Computed values

Calculations on AgAl2Cu2Rh3 (space group Pmmm) with r2SCAN+SOC yield a cell volume per atom of 13.4 Å3/atom.